First-principles data

1. amorphous InGaZnO4, O atom (neighbours Zn at 2.09 Å (which has 3 O), In at 2.10 Å (6 O), In at 2.25 Å (5 O), In at 2.33 Å (6 O); 2.57 Å from the defect) at an O vacancy (charge 0; the missing O was bonded to 1 In, 1 Ga and 2 Zn; nearest metals Zn at 1.5 Å, Ga at 2.0 Å, Zn at 2.3 Å, In at 2.9 Å and Ga at 3.3 Å), 1 eV broadening, energy scale calibrated to ZnO's measured peak: r2SCAN with a full core hole (remark: such values missed their lab check; a learned potential made the glass) O K-edge absorption onset at a cross section of 0.25 Mb 531.41 eV, normalized first moment of the O K-edge XAS spectrum over 528–548 eV 538.03 eV, energy position of peak 1 of 3 in the O K-edge X-ray absorption near-edge structure 532.9 eV, O K-edge absorption peak energy (2nd of 3 peaks) 535.4 eV, photon energy at the 3rd of 3 O K-edge absorption maxima 539.7 eV